Computed values

A neutral cobalt-on-ruthenium antisite defect in RuCo$_2$Cu (space group P4/mmm) (supercell size: 32 atoms) was studied in r²SCAN, where its electronic DOS in a window of about ±0.4 eV centered on the Fermi energy equals 0.585 states/eV per atom, its spin polarization around the Fermi energy equals -33.23 %, its net spin magnetization integrated over the cell equals 45.8 μ_B and its largest local spin magnetic moment μ$_{spin}$ equals 2.063 μ_B. The (100) surface of Sc3AuO6 (space group P-1) (12.7 Å film) was studied in r2SCAN+D3(BJ), where its calculated band gap E$_g$ equals 2.35 eV. Within HSE, S substituting for Se in a sheet of MgPSe3 (1 in 24) is found to have an ionization energy of 6.60 eV. ZrSnSe$_4$ (space group Imm2) was studied in r²SCAN, where its calculated E$_g$ (direct) equals 0.961 eV. A freestanding sheet of SiAsS (space group P$\bar{1}$) (layer count 1) was studied in DFT-LDA, where its calculated band gap E$_g$ equals 1.61 eV. Within GGA-PBEsol, the (110) surface of BaLa2Zn3 (space group P4/mmm) (5.3 Å film) is found to have an E$_{surf}$ of 0.78 J m-2. Within GGA-PBEsol, a (110) film of TiAu2Al (about 9 Å thick, with Tl for the outermost Al) is found to have an electronic DOS in a window of about ±0.2 eV centered on the Fermi energy of 0.715 states/eV per atom. Au substituting for Mo (11-fold site) in Mo3Al8 (space group C2/m) (1 in 9) was studied in GGA-PBEsol, where its electronic DOS in a window of about ±0.4 eV centered on the Fermi energy equals 0.299 states/eV per atom. Co8Ga (space group I4/mmm) was studied in vdW-DF2, where its electronic DOS in a window of about ±0.4 eV centered on the Fermi energy equals 1.027 states/eV per atom, its spin polarization around the Fermi energy equals -56.18 % and its largest local spin magnetic moment μ$_{spin}$ equals 1.466 μ_B. A hafnium dopant on a strontium site (8-fold site) in β-Sr$_2$SiO$_4$ (space group P2$_1$/c) (1 of 8 replaced) was studied in BLYP (remark: doubtful: it includes the strain energy of another functional's geometry), where its energy of substitution equals 4.70 eV. Within HSE, ZnIn$_2$SiO$_6$ (space group R$\bar{3}$) is found to have a calculated largest gap near E$_F$ of 3.431 eV and a calculated energy of the lowest unoccupied state relative to the highest occupied state of 3.431 eV. Within mBEEF, a tin dopant on an aluminum site in Ni$_2$AlO$_4$ (space group I4$_1$/amd) (1 of 4 replaced) is found to have an electronic DOS in a window of about ±0.4 eV centered on the Fermi energy of 0.389 states/eV per atom, a spin polarization around the Fermi energy of 95.14 %, a net spin magnetization integrated over the cell of 13 μ_B and a largest local spin magnetic moment μ$_{spin}$ of 1.461 μ_B.